NbRh3 (P63/mmc) was studied in TM, where its average DOS within approximately ±0.2 eV of the Fermi level equals 0.640 states/eV per atom.